Calculated properties

We ran r2SCAN on a Zn atom (bonded to 4 O; 3.17 Å from the defect) (the higher in shift of 2 such) at an O vacancy holding two H (charge +2; as one H on metal and a hydroxyl; the missing O was bonded to 3 In and 1 Zn; nearest metals Zn at 1.9 Å, In at 2.2 Å, In at 2.2 Å, In at 2.7 Å and Zn at 3.3 Å) in amorphous ternary oxide containing indium and zinc in a mole ratio of 1 to 1 (remark: not checked against measurements; a learned potential made the glass; the structure isn't a minimum in HSE06; without the cell's charged background, about 0.2 eV higher per unit of positive charge; with the core hole its sign may differ) and found that its initial-state Zn 1s binding-energy shift (relative to its element's mean in the defect-free film) is -0.04 eV and its initial-state Zn 1s binding-energy shift (relative to the same atom without the defect) is 0.10 eV.

When a Zn atom (neighbours O at 1.95, 1.99, 2.03 and 2.04 Å; nearest metal Zn at 2.95 Å; 2.43 Å from the defect) at interstitial H (charge +1; as a hydroxyl; nearest metals Ga at 2.3 Å, Zn at 2.4 Å, Zn at 2.5 Å, Ga at 2.6 Å and Zn at 3.2 Å) in amorphous InGaZnO4 (cooled at 3 K/ps) is calculated with r2SCAN (remark: not checked against measurements; a learned potential made the glass; without the cell's charged background, about 0.2 eV higher per unit of positive charge; with the core hole its sign may differ), the initial-state Zn 1s binding-energy shift (relative to its element's mean in the defect-free film) is 0.41 eV and the initial-state Zn 1s binding-energy shift (relative to the same atom without the defect) is 0.32 eV.

When a Zn atom (bonded to 4 O; 3.56 Å from the defect) at interstitial H (charge +1; as a hydroxyl; nearest metals Zn at 2.2 Å, Ga at 2.5 Å, In at 2.7 Å, In at 2.7 Å and In at 2.7 Å) in amorphous oxide with a metal composition of In:Ga:Zn = 5:1:3 is calculated with r2SCAN (remark: not checked against measurements; a learned potential made the glass; the structure isn't a minimum in HSE06; without the cell's charged background, about 0.2 eV higher per unit of positive charge; with the core hole its sign may differ), the initial-state Zn 1s binding-energy shift (relative to its element's mean in the defect-free film) is 0.25 eV and the initial-state Zn 1s binding-energy shift (relative to the same atom without the defect) is 0.07 eV.

We ran r2SCAN on a Zn atom (bonded to 5 O; to 4 O without the defect; 2.61 Å from the defect) at interstitial H (charge +1; as a hydroxyl; nearest metals Zn at 2.6 Å, Ga at 2.7 Å, Zn at 2.8 Å, Zn at 2.8 Å and In at 2.9 Å) in amorphous In-Ga-Zn oxide (In:Ga:Zn = 5:1:6) (remark: not checked against measurements; a learned potential made the glass; without the cell's charged background, about 0.2 eV higher per unit of positive charge; with the core hole its sign may differ) and found that its initial-state Zn 1s binding-energy shift (relative to its element's mean in the defect-free film) is 0.35 eV and its initial-state Zn 1s binding-energy shift (relative to the same atom without the defect) is 0.29 eV.

We ran r2SCAN on a Zn atom (bonded to 4 O; 3.56 Å from the defect) at an O vacancy (charge +2; the missing O was bonded to 1 In, 1 Ga and 2 Zn; nearest metals Zn at 1.7 Å, In at 2.3 Å, Ga at 2.5 Å, Zn at 3.1 Å and Zn at 3.3 Å) in amorphous oxide with a metal composition of In:Ga:Zn = 1:1:2 (remark: not checked against measurements; a learned potential made the glass; includes a lasting rearrangement of the glass; without the cell's charged background, about 0.2 eV higher per unit of positive charge; with the core hole its sign may differ) and found that its initial-state Zn 1s binding-energy shift (relative to its element's mean in the defect-free film) is -0.24 eV and its initial-state Zn 1s binding-energy shift (relative to the same atom without the defect) is 0.29 eV.

We ran r2SCAN on a Zn atom (bonded to 4 O; 3.32 Å from the defect) at an O vacancy holding one H (charge +1; as H on metal; the missing O was bonded to 2 In and 2 Zn; nearest metals Zn at 1.8 Å, Zn at 1.9 Å, In at 2.2 Å, In at 2.6 Å and Ga at 3.4 Å) in amorphous oxide with a metal composition of In:Ga:Zn = 2:1:2 (remark: not checked against measurements; a learned potential made the glass; without the cell's charged background, about 0.2 eV higher per unit of positive charge; with the core hole its sign may differ) and found that its initial-state Zn 1s binding-energy shift (relative to its element's mean in the defect-free film) is 0.12 eV and its initial-state Zn 1s binding-energy shift (relative to the same atom without the defect) is -0.02 eV.

We ran r2SCAN on a Zn atom (bonded to 4 O and 1 H; to 4 O without the defect; 1.72 Å from the defect) at interstitial H (charge -1; as H on metal; nearest metals Zn at 1.7 Å, Zn at 1.7 Å, In at 3.0 Å, In at 3.2 Å and Ga at 3.3 Å) in amorphous In-Ga-Zn oxide (In:Ga:Zn = 3:1:2) (remark: not checked against measurements; a learned potential made the glass; the structure isn't a minimum in HSE06; usually not the lowest form at this charge; includes a lasting rearrangement of the glass; without the cell's charged background, about 0.2 eV higher per unit of positive charge; with the core hole its sign may differ) and found that its initial-state Zn 1s binding-energy shift (relative to its element's mean in the defect-free film) is 0.20 eV and its initial-state Zn 1s binding-energy shift (relative to the same atom without the defect) is 0.10 eV.

We ran r2SCAN on a Zn atom (bonded to 5 O; 2.70 Å from the defect) at interstitial H (charge +1; as a hydroxyl; nearest metals Zn at 2.5 Å, Zn at 2.5 Å, Zn at 2.6 Å, Zn at 2.6 Å and Zn at 2.6 Å) in amorphous ternary oxide containing indium and zinc in a mole ratio of 1 to 3 (remark: not checked against measurements; a learned potential made the glass; includes a lasting rearrangement of the glass; without the cell's charged background, about 0.2 eV higher per unit of positive charge; with the core hole its sign may differ) and found that its initial-state Zn 1s binding-energy shift (relative to its element's mean in the defect-free film) is 0.05 eV and its initial-state Zn 1s binding-energy shift (relative to the same atom without the defect) is 0.27 eV.

When a Zn atom (bonded to 4 O; 3.70 Å from the defect) at interstitial H (charge +1; as a hydroxyl; nearest metals Ga at 2.3 Å, Zn at 2.7 Å, In at 2.7 Å, Ga at 2.9 Å and In at 2.9 Å) in amorphous oxide with a metal composition of In:Ga:Zn = 1:3:2 is calculated with r2SCAN (remark: not checked against measurements; a learned potential made the glass; without the cell's charged background, about 0.2 eV higher per unit of positive charge; with the core hole its sign may differ), the initial-state Zn 1s binding-energy shift (relative to its element's mean in the defect-free film) is 0.52 eV and the initial-state Zn 1s binding-energy shift (relative to the same atom without the defect) is -0.02 eV.

We ran r2SCAN on a Zn atom (bonded to 4 O; 3.55 Å from the defect) at an O vacancy holding one H (charge +1; as H on metal; the missing O was bonded to 2 Ga and 2 Zn; nearest metals Ga at 1.8 Å, Zn at 2.0 Å, Ga at 2.5 Å, Zn at 2.7 Å and Zn at 2.9 Å) in amorphous ternary oxide containing gallium and zinc in a mole ratio of 1 to 1 (remark: not checked against measurements; a learned potential made the glass; without the cell's charged background, about 0.2 eV higher per unit of positive charge; with the core hole its sign may differ) and found that its initial-state Zn 1s binding-energy shift (relative to its element's mean in the defect-free film) is 0.10 eV and its initial-state Zn 1s binding-energy shift (relative to the same atom without the defect) is 0.04 eV.

We ran r2SCAN on a Zn atom (bonded to 4 O; 3.90 Å from the defect) at an O vacancy (charge +2; the missing O was bonded to 1 In and 3 Zn; nearest metals Zn at 2.0 Å, Zn at 2.2 Å, In at 2.4 Å, Zn at 2.7 Å and Zn at 3.3 Å) in amorphous ternary oxide containing indium and zinc in a mole ratio of 1 to 2 (remark: not checked against measurements; a learned potential made the glass; includes a lasting rearrangement of the glass; without the cell's charged background, about 0.2 eV higher per unit of positive charge; with the core hole its sign may differ) and found that its initial-state Zn 1s binding-energy shift (relative to its element's mean in the defect-free film) is -0.09 eV and its initial-state Zn 1s binding-energy shift (relative to the same atom without the defect) is 0.12 eV.

We ran r2SCAN on a Zn atom (bonded to 4 O; 3.89 Å from the defect) at an O vacancy holding two H (charge 0; as two H on metals; the missing O was bonded to 2 Ga and 1 Zn; nearest metals Ga at 1.7 Å, Zn at 1.9 Å, Ga at 2.9 Å, Zn at 3.4 Å and Zn at 3.6 Å) in amorphous Ga-Zn oxide (Ga:Zn = 1:5) (remark: not checked against measurements; a learned potential made the glass; includes a lasting rearrangement of the glass; with the core hole its sign may differ) and found that its initial-state Zn 1s binding-energy shift (relative to its element's mean in the defect-free film) is -0.18 eV and its initial-state Zn 1s binding-energy shift (relative to the same atom without the defect) is 0.20 eV.